First-principles data

## PdNi2Sn4 in C2/m, (001) surface, 10.1 Å film
PET-MAD-S 1.6 (machine-learned potential) results
γ_surf: 1.0 J/m^2

## La2AuP2O(110) slab in C2/m, 8.0 Å thick film
r2SCAN+D3(BJ) results
γ_surf: 1.4 J/m^2

## Y2ScTe2(101) slab in P4/mbm, 12.4 Å thick film
r2SCAN+SOC results
remark: doubtful: it includes the strain energy of another functional's geometry
γ_surf: 0.9 J/m^2

## Sc5Ir4Pd(110) slab in P4/mmm, 8.9 Å thick film
DFT-LDA results
remark: doubtful: it includes the strain energy of another functional's geometry
γ_surf: 2.3 J/m^2

## CsSrBiBr6(11-20) slab in P312, 7.6 Å thick film
HISS results
remark: doubtful: it includes the strain energy of another functional's geometry
γ_surf: 0.1 J/m^2

## FeCoPd2(100) slab in I4/mmm, 3.7 Å thick film
HSE06 hybrid DFT results
remark: doubtful: it includes the strain energy of another functional's geometry
γ_surf: 1.7 J/m^2

## ScIrO4(001) slab in P21/c, 10.5 Å thick film
optPBE-vdW results
remark: doubtful: it includes the strain energy of another functional's geometry
γ_surf: 1.4 J/m^2

## CuCdAlTe3(010) slab in Cm, 8.7 Å thick film
DFT (PBEsol) results
γ_surf: 0.3 J/m^2

## Ti3Ge(110) slab in Cmcm, 10.0 Å thick film
MACE-MPA-0 (machine-learned potential) results
γ_surf: 2.0 J/m^2

## ZrTiAs(100) slab in I4/mmm, 5.6 Å thick film
HSE06 hybrid DFT results
remark: doubtful: it includes the strain energy of another functional's geometry
γ_surf: 2.1 J/m^2

## Nb3PdS6(11-20) slab in R-3, 11.6 Å thick film
r2SCAN meta-GGA results
γ_surf: 0.4 J/m^2

## HoNiBi in F-43m, (110) surface, 4.5 Å film
PBEsol+U results
remark: doubtful: it includes the strain energy of another functional's geometry
γ_surf: 0.6 J/m^2

## Au2CuSn4 in C2/m, (001) surface, 5.9 Å film
HSE06 hybrid DFT results
remark: doubtful: it includes the strain energy of another functional's geometry
γ_surf: 0.5 J/m^2

## Zr2TiGeO8(100) slab in Cmmm, 9.9 Å thick film
DFT-LDA results
remark: doubtful: it includes the strain energy of another functional's geometry
γ_surf: 1.2 J/m^2

## LaFe2Si in R3m, (11-20) surface, 5.9 Å film
r2SCAN meta-GGA results
remark: doubtful: it includes the strain energy of another functional's geometry
γ_surf: 1.5 J/m^2

## Cu7Al3(100) slab in C2/m, 19.2 Å thick film
r2SCAN meta-GGA results
γ_surf: 1.8 J/m^2

## Mg3PtPd(110) slab in Cmcm, 8.8 Å thick film
optPBE-vdW results
remark: doubtful: it includes the strain energy of another functional's geometry
γ_surf: 1.2 J/m^2

## InGa2BAs4(11-20) slab in R3m, 9.8 Å thick film
HSE03 results
remark: doubtful: it includes the strain energy of another functional's geometry
γ_surf: 0.3 J/m^2

## Sc4Au3In(11-20) slab in R-3m, 12.0 Å thick film
PET-MAD-S 1.6 (machine-learned potential) results
γ_surf: 1.2 J/m^2

## Mo3CoNi2Si3(010) slab in Imm2, 4.0 Å thick film
HSE06 hybrid DFT results
remark: doubtful: it includes the strain energy of another functional's geometry
γ_surf: 2.1 J/m^2

## Pt8PdAl2 in C2/m, (001) surface, 11.9 Å film
HSE06 hybrid DFT results
remark: doubtful: it includes the strain energy of another functional's geometry
γ_surf: 2.0 J/m^2

## VNiGa(11-20) slab in P-6m2, 10.1 Å thick film
MS-PBEl results
remark: doubtful: it includes the strain energy of another functional's geometry
γ_surf: 2.1 J/m^2

## Zr5S2(001) slab in C2/c, 9.6 Å thick film
DFT (PBEsol) results
γ_surf: 1.8 J/m^2

## Ca6Sn2O in Fm-3m, (111) surface, 16.9 Å film
PBEsol+D3(BJ) results
remark: doubtful: it includes the strain energy of another functional's geometry
γ_surf: 1.2 J/m^2

## CsMo3S3 in P63/m, (0001) surface, 8.8 Å film
HISS+SOC results
remark: doubtful: it includes the strain energy of another functional's geometry
γ_surf: 0.9 J/m^2

## CaHf2Ir2 in I4/mmm, (100) surface, 4.4 Å film
r2SCAN+SOC results
γ_surf: 1.6 J/m^2

## Ag2Al in C2/c, (001) surface, 4.6 Å film
r2SCAN+SOC results
remark: doubtful: it includes the strain energy of another functional's geometry
γ_surf: 0.9 J/m^2

## Ca5RhPd4(110) slab in P4/mmm, 9.9 Å thick film
SevenNet-l3i5 (machine-learned potential) results
γ_surf: 0.4 J/m^2

## YbB6(110) slab in Pm-3m, 14.5 Å thick film
N12 results
remark: doubtful: it includes the strain energy of another functional's geometry
γ_surf: 3.2 J/m^2

## CaMgIn in P4/nmm, (001) surface, 16.4 Å film
r2SCAN meta-GGA results
remark: doubtful
γ_surf: 0.5 J/m^2

## CaZnOS(11-20) slab in P63mc, 9.3 Å thick film
SevenNet-l3i5 (machine-learned potential) results
γ_surf: 0.7 J/m^2

## Ru4Pt3(110) slab in I4/mmm, 9.5 Å thick film
r2SCAN+D3(BJ)-ATM+SOC results
remark: doubtful: it includes the strain energy of another functional's geometry
γ_surf: 3.1 J/m^2